Calculated properties

DFT (r2SCAN) predicts that an Mo atom dissolved interstitially in amorphous W₃₆Si₁₄N₅₀ (atom relaxed after insertion at the largest voids, unweighted mean over sites) (remark: this method missed its lab check; a learned potential made the glass; the electronic state varies in some hops; the glass settled further at some sites; single hops understate the barrier to diffusion) has a minimum single-hop barrier of 1.44 eV and a saddle-point energy of the lowest-barrier hop relative to bulk Mo of 1.76 eV.
DD-RSH-CAM predicts that Co_{Si} in Ge1 Si3 (No. 115) (ordered alloy, 1c site with 4 Si nearest neighbors at an average distance of 2.36 Å) (remark: a charge may not be stable; this method missed its lab check) has a highest stable charge state of 1 e and a lower limit of the stable charge states of -2 e.
PBEsol + non-self-consistent spin-orbit coupling on rescaled r²SCAN geometries predicts that a free-standing 0.68 nm thick (110) film of MoSi2 (I4/mmm) (3 atomic layers) has a density of states at the Fermi level of 0.517 states/(eV atom).
DFT (r2SCAN) gives Mg at the Σ9 symmetric tilt boundary with GB plane (221) and tilt axis [1-10] in bcc Mo (replacing Mo at the most open boundary site, coverage of one solute atom per 0.89 nm²) (remark: this method missed its lab check) an impurity segregation energy with respect to the substitutional position in bulk Mo (negative = attractive) of -0.93 eV.
DFT (r2SCAN) gives Cr on Si's site in zinc-blende SiGe (F-43m) (an ordered alloy, net spin 2 μB at charge 0 and 3 μB at charge -1) (remark: may be a broken-symmetry spin state) a mass-weighted structural difference ΔQ = (Σ m_i ΔR_i²)^½ between charge states 0 and -1 of 2.54 amu^½ Å and a maximum displacement of any atom between the q = 0 and q = -1 geometries of 0.14 angstrom.
r²SCAN+rVV10 gives a single Ru adatom on W(110) with Ga in a quarter of its top layer (remark: the added element's arrangement is assumed) a closest W separation at the energetically most favourable adsorption site of 2.40 angstrom, an adatom z coordinate at its ground-state site, with the clean surface's topmost atom at z = 0 of 1.44 angstrom, a Bader charge in the most favourable adsorption site of -0.63 e and an abs(μ_spin) on the adatom (Hirshfeld, lowest site) of 0.00 Bohr magnetons.
transition-state theory on r²SCAN+rVV10 predicts that AsH3 adsorbed on clean Ge(100)-p(2×2) with buckled dimers (surface cell area 1.28 nm²) has an E_a(molecular desorption, 250 °C) in the Arrhenius rate law of 0.70 eV, a log10(A_des / s⁻¹) for molecular desorption at 250 °C of 15.2, a log10 of the rate constant for non-dissociative desorption in s⁻¹ at 150 °C of 6.8, a log10 of the rate constant for non-dissociative desorption in s⁻¹ at 250 °C of 8.5, a log10 of the rate constant for non-dissociative desorption in s⁻¹ at 350 °C of 9.5 and a log10 of the rate constant for non-dissociative desorption in s⁻¹ at 450 °C of 10.3.
binary-encounter-Bethe (BEB) theory on Hartree-Fock orbitals with an ωB97M-V threshold predicts that gaseous SbEt (name: ethylantimony) (remark: not checked against measurements) has a total electron impact ionisation cross-section at 8 eV of 0.0650 Å², a total electron impact ionisation cross-section at 10 eV of 0.935 Å², a total electron impact ionisation cross-section at 12 eV of 2.00 Å², a total electron impact ionisation cross-section at 15 eV of 3.43 Å², a total electron impact ionisation cross-section at 20 eV of 5.87 Å² and a total electron impact ionisation cross-section at 30 eV of 8.93 Å².
LAK on r²SCAN geometries predicts that an O atom (bonded to 1 In, 2 Ga and 1 Zn at 1.88 to 2.19 Å) in In-Ga-Zn oxide (amorphous, 1:3:2 metal atomic ratio) (melt-quench model no. 3, without defects) (remark: such values missed their lab check; a learned potential made the glass) has a ¹⁷O quadrupole coupling C_Q (eQV_zz/h) of -2.27 MHz.
PBEsol on r²SCAN+rVV10 geometries predicts that a tetragonal PbTiO₃(001) thin film (space group P4mm) with platinum (001) top and bottom electrodes shorted together (17 cation planes thick, ending in PbO, fcc Pt strained to fit the film, single domain, with Ba in place of all the outermost cations at its top interface) (remark: not checked against measurements; an interface reacted) has an energy per unit area for upward polarization relative to downward of 0.05 J/m^2.
DFT (LDA) predicts that rocksalt-structured GaN with substitutional In at a cation fraction of 50% (zero external stress, random alloy modelled by one Ga₂₄In₂₄N₄₈ SQS) (remark: not checked against measurements) has a unit-cell edge length a of 4.456 angstrom.
rev-vdW-DF2 with HSE06 band edges gives Tiᵢ in 2H-tungsten disulphide (using elemental reference phases for the atomic chemical potentials) (remark: a lower state may be missing; not checked against measurements) a defect formation energy at mid-gap of 1.87 eV and a most stable charge state with the Fermi level at midgap of 1 e.
transition-state theory on optB88-vdW//r²SCAN+rVV10 predicts that dimethylbis(methylcyclopentadienyl)hafnium adsorbed on a full inhibitor layer of (dimethylamino)trimethylsilane (bound by SiMe3(NMe2) + H* → SiC3H9* + C2H7N; 2.8 per nm²), less one molecule per cell, on amorphous SiO₂ with 4.1 OH per 100 Å² of surface (1.45 nm² surface unit cell, gas-phase pressure of 10 Pa) (remark: not checked against measurements; one patch of a glass that a learned potential made; the slab has a lower form; with estimated vibrations) has a log10 θ_mol,eq (fractional, non-reactive) at 250 °C of -4.5.
PBE0-D3(BJ) gives the gas-phase reaction GeH3(SiH3) → GeH3 + SiH3 a reactant Ge-Si distance to the leaving group of 2.370 angstrom, a total Wiberg-Mayer bond order to the dissociating ligand of 1.00, a reciprocal of the compliance constant of the bond that breaks of 163 N/m, a Bader charge of the leaving ligand in the reactant of 0.17 e and a D_e (frozen fragment geometries) of 312 kJ/mol.
LAK + Boltzmann transport with a constant mean free path predicts that Au1 Hf2 (No. 139) (r2SCAN-relaxed structure) (remark: the same calculation in r2SCAN missed its lab check) has an ordinary R_H (B ∥ a, B → 0, 295 K) of 8.37 ×10⁻¹⁰ m³/C, a weak-field ordinary Hall constant at 295 K for a c-axis field (positive if hole-like) of 2.65 ×10⁻¹⁰ m³/C and a low-field ordinary Hall constant at 295 K, averaged over field directions (positive if hole-like) of 6.46 ×10⁻¹⁰ m³/C.
r²SCAN+rVV10 predicts that polar orthorhombic (Pca21) HfO2 with Si on 3.12% of the cation sites and Ti on 3.12% of the cation sites (stress-free, one quasi-random Hf30SiTiO64 cell, single domain, axis 1 the long one and 3 along the polarization as counted from fluorite) (remark: not checked against measurements) has an e33 of -1.79 C m⁻², an e31 of -2.76 C m⁻², an e32 of -1.89 C m⁻², an e15 of -0.58 C m⁻² and an e24 of 0.77 C m⁻².
r²SCAN+rVV10 gives a gain peak (mostly the antisymmetric C-H stretch of CH3 bonded to C) in the infrared difference spectrum (after less before, reacting groups only, field normal to the surface, 20 cm-1 line width) of the step Si-H* + Si(nPr)(OMe)3 → Si-Si(nPr)(OMe)2* + MeOH on H–Si(100)(2×1) with one Si–H bond per dimer atom (1.2 nm² surface cell) (remark: the product may have lower forms) a harmonic frequency of 3086 1/cm.
a collision-limit estimate on ωB97M(2)//PBE0-D3(BJ) predicts that the gas-phase reaction Zr(hmds)(OMe)3 → Zr(OMe)3 + hmds (hmds: bis(trimethylsilyl)amido) (remark: not checked against measurements) has a log₁₀ of the upper-bound high-pressure-limit rate coefficient in s⁻¹ at 200 °C of -28.4, a log₁₀ of the upper-bound high-pressure-limit rate coefficient in s⁻¹ at 300 °C of -19.7 and a log₁₀ of the upper-bound high-pressure-limit rate coefficient in s⁻¹ at 400 °C of -13.5.
LAK gives Ge1 Hf1 Rh1 (No. 189) (r2SCAN-relaxed structure) a ⟨v_F⟩ of 3.31 ×10⁵ m/s.
DFT (r2SCAN) predicts that an O atom (bonded to 1 In and 2 Zn; 2.94 Å from the defect) at an O vacancy holding one H (charge -1; as H on metal; the missing O was bonded to 1 In and 3 Zn; nearest metals Zn at 1.5 Å, Zn at 1.7 Å, Zn at 1.8 Å, Zn at 2.6 Å and Zn at 2.9 Å) in In-Zn-O in the amorphous phase (In:Zn at. ratio 1:3) (remark: not checked against measurements; a learned potential made the glass; metals trap two of the electrons, and in HSE06 such forms are almost never as stable as charge +1; without the cell's charged background, about 0.2 eV higher per unit of positive charge; with the core hole its sign may differ) has an O 1s binding energy shift without final-state effects, relative to the O average in the defect-free film of -0.49 eV and an O 1s binding energy shift without final-state effects, relative to the same atom in the absence of the defect of 0.04 eV.
harmonic transition-state theory on optB88-vdW//rev-vdW-DF2 predicts that the decomposition of surface-bound RuHCl(CO)₃ to surface-bound RuCl(CO)₃ and hydrogen adatom on Ru(0001) (remark: the same calculation in rev-vdW-DF2 missed its lab check on barriers; a ligand is bound by another atom than usual) has a log10 of the forward rate constant in s⁻¹ at 200 °C of 11.4, a log10 of the forward rate constant in s⁻¹ at 300 °C of 11.9 and a log10 of the forward rate constant in s⁻¹ at 400 °C of 12.3.
DFT (r2SCAN) predicts that ZrPtAl (P-62c) (r2SCAN structure) has a ballistic conductance per unit area across the (0001) plane of 0.480 ×10¹⁵ S/m², a ballistic conductance per unit area across the (10-10) plane of 0.208 ×10¹⁵ S/m², a ballistic conductance per unit area across the (11-20) plane of 0.213 ×10¹⁵ S/m² and a ballistic conductance per unit area across the (10-11) plane of 0.349 ×10¹⁵ S/m².
DD-r²SCAN predicts that Li_{In} in InP (indium(III) phosphide) (net magnetization 0 μB (q = 0), 1 μB (q = -1)) (remark: one vibration describes it poorly; one charge would lose its carrier to a band; from an extrapolated curve; such values missed their lab check) has a Huang-Rhys parameter for charge state 0, from the relaxed geometry of charge state -1 of 34 and a Huang-Rhys parameter for charge state -1, from the relaxed geometry of charge state 0 of 95.
RPBE + transition-state theory with r²SCAN vibrations gives the Al adatom on Al/Au-terminated P21/m AuAl(10-1) (ideal cut, lowest-energy termination, cell with β = 92°) (remark: the same calculation in r2SCAN missed its lab check on pure metals' adatoms; a lower path may exist; may depend on the cell's size; this ideal face wouldn't be stable in equilibrium) a log₁₀(D_⊥ / cm² s⁻¹) of the defect at 300 °C, perpendicular to [010] of -8.9.
r²SCAN ΔSCF predicts that an O atom (neighbours Zn at 1.97 Å (which has 4 O), In at 2.10 Å (6 O), In at 2.16 Å (5 O), In at 2.31 Å (5 O)) in In-Ga-Zn oxide (amorphous, 3:1:2 metal atomic ratio) (melt-quench model no. 1, without defects) (remark: not checked against measurements; a learned potential made the glass) has a core-electron binding energy shift ΔCEBE of O 1s from the O mean in the defect-free film of -0.20 eV.
ωB97M-V//ωB97X-D3(BJ) gives the gas-phase ligand exchange HfCl4 + Al(C2H5)3 → Hf(C2H5)Cl3 + Al(C2H5)2Cl (remark: not checked against measurements) a 298 K reaction enthalpy of 6.6 kJ/mol, a ΔG_rxn (100 °C, 1 bar) of -2.5 kJ/mol, a ΔG_rxn (200 °C, 1 bar) of -5.0 kJ/mol, a ΔG_rxn (300 °C, 1 bar) of -7.4 kJ/mol and a ΔG_rxn (400 °C, 1 bar) of -9.9 kJ/mol.
rev-vdW-DF2 predicts that HfI adsorbed on Si-terminated HfSi(210) (axes b < c < a) has a shortest Hf-Si distance (adsorbate Hf, surface Si) of 2.50 angstrom, a shortest bond from adsorbate Hf to surface Hf of 3.07 angstrom, a shortest I-Hf distance (adsorbate I, surface Hf) of 3.11 angstrom and a Hf–I bond length in the adsorbate of 2.80 angstrom.
r²SCAN ΔSCF gives S on O's site next to a vacancy of O in β-Ga2O3 (C2/m) (charge +2, on the O site with 4 Ga at 1.87 to 2.07 Å and the O site with 3 Ga at 1.84 to 1.94 Å, atom: O with 4 Ga at 1.88 to 2.06 Å, 4.6 Å from the defect) (remark: such values missed their lab check) an O 1s XPS chemical shift vs. the equivalent site in the defect-free crystal of 1.13 eV, an O 1s core-level binding energy shift relative to the average over O sites in the perfect crystal of 0.90 eV, an initial-state term of ΔE_B(O 1s) (defective minus perfect crystal, same site) of 1.28 eV and a ΔE_B(O 1s) due to final-state effects (vs. the same site in the pristine host) of -0.15 eV.
DFT-PBEsol predicts that a single adsorbed copper atom on (0001)-oriented titanium strained 1.5% in biaxial tension has a nearest-neighbor Ti distance at the saddle point of the minimum-barrier hop of 2.48 angstrom, a height above the topmost atom of the clean surface at the saddle point of the lowest-barrier hop of 1.81 angstrom and a Hirshfeld spin moment (absolute value) of the diffusing adatom at the top of the lowest hopping barrier of 0.02 Bohr magnetons.
r²SCAN+rVV10 predicts that a free-standing (111) slab of polar orthorhombic (Pca21) Hf₀.₅Zr₀.₅O₂ with 5 cation layers (bare slab strained biaxially to +1.5%, with c as the polar axis and Hf planes alternating with Zr planes) (remark: not checked against measurements; includes the effect of the field from its faces' net charge) has a surface excess stress per side of the slab, parallel to the 7.25 Å cell axis (negative if compressive) of 2.36 N/m, an excess stress per surface transverse to the 7.25 Å cell edge (positive values tensile) of 1.16 N/m and an unsigned excess shear stress τ per film face along the cell's 7.25 Å side of 0.41 N/m.
PBE0-D3(BJ)/SMD//B3LYP-D4 with 12 explicit outer waters predicts that the aqueous equilibrium [Cu(NH3)(H2O)2]⁺ + NH3 ⇌ [Cu(NH3)2]⁺ + 2 H2O (remark: the same calculation in ωB97M-V/SMD missed its lab check; the method's mean absolute error on like measurements is 2.2 log units) has a log K for binding at 25 °C of 5.8.
DFT (r2SCAN) gives a Ga atom (neighbours O at 1.88, 1.91, 2.06 and 2.08 Å; H at 1.60 Å; nearest metal Ga at 3.05 Å; 1.58 Å from the defect) at an O vacancy holding two H (charge 0; as two H on metals; the missing O was bonded to 3 Ga; nearest metals Ga at 1.6 Å, Ga at 2.1 Å, Ga at 2.8 Å, Ga at 2.9 Å and Zn at 3.3 Å) in InGaZnO₄ quenched into the amorphous state at 3 K ps⁻¹ (remark: such values missed their lab check; a learned potential made the glass; includes a lasting rearrangement of the glass) a nuclear quadrupole coupling constant C_Q of ⁷¹Ga of -25.2 MHz and an asymmetry parameter of the nuclear quadrupole interaction of 0.29.